Simulation summary

Formula  Symmetry  Theory  Calculated E$_{gap}$ [eV]
ScO2  P42/mnm  GGA-PBE  0.00